According to r2SCAN+rVV10, a single Ru adatom on Cu(100) with Zr in a quarter of its top layer (remark: a lower site may have been missed; the adatom is metastable, as it's lower once it enters or rearranges the surface; probably depends on the cell's size; the added element's arrangement is assumed) has a place-exchange energy with a surface atom of -1.134 eV.